First-principles data

interstitial hydrogen near the interface between amorphous SiO$_2$ and the underlying amorphous InGaZnO$_4$, site in a-InGaZnO$_4$ at 6.0 Å from interface no. 2, bound to 1 O in the +1 state and to 1 In plus 1 Zn in the -1 state | HISS (remark: one site in one model; shallow levels aren't counted) | equilibrium charge state over the entire bandgap of amorphous InGaZnO$_4$ 1 e
interstitial hydrogen near the interface between amorphous HfO$_2$ and the underlying amorphous InGaZnO$_4$, distance to interface 1 = 6.8 Å, in a-InGaZnO$_4$, CN(O) = 1 at q = +1, CN(O) = 1 at q = -1 | TASK (remark: one site in one model; shallow levels aren't counted) | equilibrium charge state over the entire bandgap of amorphous InGaZnO$_4$ 1 e
oxygen vacancy (V_O) close to the interface between amorphous Al$_2$O$_3$ and amorphous InGaZnO$_4$, at a depth of 6.4 Å in amorphous InGaZnO$_4$ from interface 1 | HSE06 hybrid DFT (remark: one site in one model; shallow levels aren't counted; the defect moves or rebonds away from this site; a lower structure may be missing) | equilibrium charge state over the entire bandgap of amorphous InGaZnO$_4$ 2 e